| crystal | space group | case | theory | remark | result |
|---|---|---|---|---|---|
| vitreous Si2N2O | - | reaction Si-O + H2O → Si-OH + H-O of one molecule with one Si-O bond, scission of one 1.63 Å bond chosen for its low-lying transition state, with 3 O and 1 N around the attacked silicon and 2 Si subtending 120° at the leaving oxygen | PBE0-D3(BJ) on r2SCAN+rVV10 geometries | a learned potential made the glass; the attacked bond doesn't fully break | calculated HOMO–LUMO gap of the transition-state cell at Γ 5.93 eV; calculated Eg(Γ) of the product cell 5.98 eV |
| a-Al2O3 with a surface OH coverage of 7.2 per nm² | - | reaction Ru(C6H6)(chd) → Ru(C6H6)* + chd (with further changes of bonds; Ru(C6H6)(chd) = (benzene)(1,3-cyclohexadiene)ruthenium), surface cell area 1.11 nm², p = 10 Pa | transition-state theory on r2SCAN+rVV10 | this method missed its lab check on sticking probabilities; a lower path may exist; crowded by its periodic images; includes a surface proton's move; one patch of a glass that a learned potential made; other bonds change too; the slab has a lower form; with estimated vibrations | log₁₀ of the Arrhenius prefactor for the surface reaction starting from the adsorbed state, in s⁻¹, at 250 °C 11.2; log10 of the first-order rate constant for reaction of the adsorbed species, in s⁻¹, at 250 °C -8.5 |
| reaction Ru(CO)* → Ru* + CO* on Ru(0001) precovered with 9.8 CO per nm² | - | 1.02 nm² surface supercell | r2SCAN+rVV10//rev-vdW-DF2 | the same calculation in rev-vdW-DF2 missed its lab check on clean surfaces' barriers; an adsorbed state may be short-lived; only an estimate, as no saddle converged | activation energy from the adsorbed reactant 0.20 eV |
| Si(100)-(2×1), with one H on each dimer atom | - | etch step (*O)(*Si)(*SiH)SiF + HF(g) + H2O(g) → (*O)(*Si)SiF2 + *SiH2 + H2O(g) (HF breaking the Si-Si dimer bond, with H2O as the proton's relay; O inserted in one of its back bonds), 1.18 nm² cell | rev-vdW-DF2//r2SCAN+rVV10 | r2SCAN+rVV10 missed its lab check on barriers | reaction barrier with respect to the adsorbed reactant 1.05 eV; relative energy of the transition state, with the separated reactants as zero 0.21 eV; reverse reaction barrier with the products still adsorbed 2.15 eV |
| β-Si3N4(0001) with a mixed termination of 6.0 NH and 6.0 F per nm² | - | etch step (*N)2(*NH)SiF + H2O(g) → (*N)2SiF(OH)···*NH2 (H2O adding across the Si-N back bond (to *NH)), 1.50 nm² supercell | r2SCAN+rVV10 | charges from the smooth valence density | overall Bader (AIM) charge on the atoms of gas-phase origin at the TS geometry -0.12 e; total QTAIM charge of the gas-derived atoms with the reaction products adsorbed -0.27 e |
| the gas-phase reaction SiI3CH3 → SiI2CH3 + I | - | - | a collision-limit estimate on ωB97M-V//PBE0-D3(BJ) with Lindemann falloff | not checked against measurements | log k upper limit (base 10, k in s⁻¹) at 300 °C and 100 Pa N2 -8.8 |
| amorphous ternary oxide containing gallium and zinc in a mole ratio of 1 to 5 | - | O atom (bonded to 1 Ga and 2 Zn; 3.72 Å from the defect) at interstitial H (charge -1; as H on metal; nearest metals Zn at 1.6 Å, Zn at 1.7 Å, Zn at 3.2 Å, Zn at 3.2 Å and Zn at 3.2 Å) | r²SCAN | not checked against measurements; a learned potential made the glass; usually not the lowest form at this charge; without the cell's charged background, about 0.2 eV higher per unit of positive charge; with the core hole its sign may differ | ΔEB(O 1s, initial state) with respect to the pristine-film O average -0.15 eV; initial-state oxygen 1s core-electron binding energy minus that of the same atom without the defect -0.03 eV |
| the aqueous equilibrium [Au(H2O)2]⁺ + C3H3N2⁻ ⇌ [Au(C3H4N2)(OH)] + H2O | - | ligand, in any protonation state: pyrazole | ωB97M-V/SMD//B3LYP-D4 with 12 explicit outer waters plus a DLPNO-CCSD(T) correction found without them | the same calculation in ωB97M-V/SMD missed its lab check; the method's mean absolute error on like measurements is 2.3 log units | log stability constant (log₁₀ K) at 25 °C 19.2 |
| hexagonal WC | P-6m2 | Mn solute, element-rich limits at μi = μi(pure element) or where a vacancy formation energy reaches zero, other compounds neglected | PBEsol on r2SCAN geometries | the same calculation in r2SCAN missed its lab check | W-rich equilibrium activation enthalpy of diffusion via V_W, with its most stable site as the zero of energy 10.61 eV; equilibrium activation energy for diffusion by the C vacancy mechanism, relative to its most stable site (W-rich limit) 8.76 eV; equilibrium activation energy for diffusion by the W vacancy mechanism, relative to its most stable site (C-rich limit) 10.12 eV; C-rich equilibrium activation enthalpy of diffusion via V_C, with its most stable site as the zero of energy 10.23 eV |
| Cl on O's site in amorphous In-Ga-Zn oxide (In:Ga:Zn = 3:1:1) | - | Fermi level at the conduction band minimum, against ½Cl2 and ½O2 | HSE06 (relaxed in HSE06) | a learned potential made the glass; not checked against measurements; the sites that gave a value needn't be typical; some sites trap no further electrons; some of its traps are shallow in r2SCAN, and may ionise in a larger cell | standard deviation of the formation energy over sites, charge state -1 0.82 eV |
| Co | P63/mmc | randomly placed interstitial C atoms, 3.1 per 100 lattice sites, begun with parallel moments, atoms at rest, averaged over directions | r2SCAN + Kubo-Greenwood on PBEsol geometries | not checked against measurements; functionals differ widely on it; this functional tends to overestimate metals' moments | residual resistivity ρ_↑ of the spin channel parallel to the initial magnetic moments 35 uOhm cm; ρ0↓ (↓ = spin antiparallel to the starting moments) 49 uOhm cm |
| Ni5Al3 | Cmmm | Al on Ni's site paired with one Ni vacancy, with the a axis shorter than b | RPBE + transition-state theory with r2SCAN vibrations | the same calculation in r2SCAN missed its lab check on diffusion in compounds | log10 of the defect diffusion coefficient along the c axis in cm²/s at 300 °C -16.5 |
| Cl-adsorbed Cu(110) (θ = 5.6 Cl/nm², initially adsorbate-free surface) | - | surface unit cell of 0.72 nm² | r2SCAN+rVV10 | from a provisional projection | average back-bond ICOHP to Cu before surface modification (bonds that stay intact, surface Cu that receives 1 added Cl) -0.93 eV; mean ICOHP of the intact Cu–Cu back bonds after modification, for surface Cu bonded to 1 added Cl -0.84 eV |
| P63mc 4H-SiC with 6.25% Al occupancy of the C sublattice (3.0×10²¹ cm⁻³) | - | charge-neutral periodic doping, hexagonal site bonded to 4 silicon atoms, cell fixed to the undoped r2SCAN lattice, dopant site symmetry 3m, no spin-orbit interaction | LAK on r2SCAN geometries | not checked against measurements | calculated host Eg without dopants 3.008 eV |
| reaction 1/2 [RhCl(PF3)2]2(g) + 1/4 CH3OH(g) → Rh(s) + 2 PF3(g) + 1/4 CO(g) + HCl(g) | - | - | CCSD(T) with measured sublimation enthalpies | - | ΔHr at 298 K 1.16 eV |
| isolated system of one neutral calcium atom and one neutral hafnium atom | - | lowest-lying electronic state obtained | scalar-relativistic r2SCAN | - | E_HOMO at R = 1.3 Å -3.50 eV; E_HOMO at R = 1.4 Å -3.00 eV; E_HOMO at R = 1.5 Å -2.67 eV; E_HOMO at R = 1.6 Å -2.47 eV; E_HOMO at R = 1.8 Å -2.73 eV; E_HOMO at R = 2 Å -2.94 eV |